Computed values

[HSE06] (001) silicon with a Si4O5N2 overlayer, Si dangling bond (backed by three Si, a model of the Pb1 centre) with added OH near the interface, 1.1 Å from interface 2 on the Si side (remark: one site in one model; the site was built around H, so may be tight; a lower structure may be missing; not checked against measurements): binding energy of OH at the defect relative to a free OH radical (positive if bound), same charge 0 before and after = 4.11 eV, binding energy (positive if bound) relative to a free OH radical (Fermi level at the VBM of Si) = 3.98 eV, binding energy (positive if bound) relative to a free OH radical (Fermi level at mid-gap of Si) = 4.11 eV, binding energy (positive if bound) relative to a free OH radical (Fermi level at the CBM of Si) = 4.11 eV
[r²SCAN] Si dangling bond (backed by three Si) with added OH near the interface of Al2O3 on Si(001), at a depth of 0.9 Å in Si, measured from interface 1 between its upper (001) face and Al2O3 (remark: one site in one model; the site was built around H, so may be tight; a lower structure may be missing; the passivant also bonds to other atoms; not checked against measurements): binding energy of OH at the defect relative to a free OH radical (positive if bound), same charge 0 before and after = 4.61 eV, binding energy (positive if bound) relative to a free OH radical (Fermi level at the VBM of Si) = 4.61 eV, binding energy (positive if bound) relative to a free OH radical (Fermi level at mid-gap of Si) = 4.61 eV, binding energy (positive if bound) relative to a free OH radical (Fermi level at the CBM of Si) = 4.23 eV